First-principles data

MgAg₄Al₂ (R-3m), Sn on the Mg site, sublattice concentration 1/4; r2SCAN+SOC (remark: doubtful: it includes the strain energy of another functional's geometry); substitution energy E_sub 1.53 eV
rock-salt MgSe (Fm-3m); LAK (remark: doubtful); electron effective mass 0.30 m0